First-principles data

DD-r2SCANH with spin-orbit coupling run on monoclinic Li(H2SeO3)(HSeO3) (lithium trihydrogen selenite) (space group Pc), on the r2SCAN structure finished: computed minimum direct energy gap = 7.68 eV [experiment: optical gap 4.9 eV (single crystal, 298 K, approximate value, optical absorption edge)]
LAK run on B1 chromium mononitride, on the r2SCAN structure finished: computed minimum direct energy gap = 1.05 eV
hybrid DFT (HSE06) run on orthorhombic BaLa2In2S7 (space group Pbam) finished: computed minimum direct energy gap = 2.30 eV
r2SCAN0 run on cubic NaBrO3 (sodium bromate) (space group P213) finished: computed minimum direct energy gap = 7.68 eV
an optimally tuned hybrid with spin-orbit coupling run on orthorhombic NaBaP3O9 (space group P212121), on the r2SCAN structure finished: computed minimum direct energy gap = 9.71 eV
DD-RSH-CAM run on monoclinic Pb7Bi4Se13 (space group C2/m), on the r2SCAN+rVV10 structure finished: computed minimum direct energy gap = 0.85 eV [experiment: band gap 0.29 eV (monoclinic)]
hybrid DFT (HSE06) run on orthorhombic Ga2Sn2S5 (space group Pna21) finished: computed minimum direct energy gap = 2.46 eV
r2SCAN+D3 run on antifluorite sodium telluride finished: computed minimum direct energy gap = 2.75 eV